DFT results

compound, space group, case, functional, remark, bulk modulus [GPa]
Ti₃MoC₄, No. 166, -, GGA-PBEsol, -, 292
Ba₂LiAuO₄, No. 123, -, HSE, -, 85
rock-salt SnAs, Fm-3m, at 4 GPa, PET-OMAD-S (machine-learned potential), -, 87
PbNb₂O₆, No. 12, -, AM05, -, 93
Mg₂Zn₃S₂Te₃, No. 160, -, PET-OMat-S (machine-learned potential), -, 44
NaICl₂, No. 15, -, LDA, -, 25
BAl₄Sb₅, No. 8, -, HSE, -, 62
Ba₂V₂Se₂OF₂, No. 139, -, GGA-PBEsol, not the ground state; doubtful: it relaxed to a cell whose proportions differ from the given one's by over 8%, 80